DFT results

* ZrTi3O8 (zirconium titanium oxide) in P-4m2, (110) in-plane biaxial strain of -1.2%: rev-vdW-DF2 E_strained − E_unstrained 2.324 meV per atom, average in-plane stress (tensile positive) -2.489 GPa